## orthorhombic PdCd7 intermetallic (Pmm2)
PET-OMAD-S (machine-learned potential) results
lowest optical phonon at the zone centre (negative if imaginary): 34.73 cm⁻¹

## Sc2MnFeO6 (Fm-3m)
PET-OMat-S (machine-learned potential) results
lowest optical phonon at the zone centre (negative if imaginary): -367.6 cm⁻¹

## tetragonal ordered AgGa0.5Al0.5S2 (I-4), ε_biax = +2.4% in the (001) plane, all other strains zero
PET-OMAD-S (machine-learned potential) results
lowest optical phonon at the zone centre (negative if imaginary): 41.86 cm⁻¹

## orthorhombic Al3BN4 (Pmm2)
PBE results
lowest optical phonon at the zone centre (negative if imaginary): 205.2 cm⁻¹